DFT results

Crystal; System; Method; Remark; Segregation energy from a substitutional site in bulk W (negative if bound) [eV]
Co at the Σ7 (321)[-111] STGB of bcc W; solute on the W site 0.6 Å away from the interface plane, boundary area of 0.94 nm² per solute atom; r²SCAN; this method missed its lab check; -1.01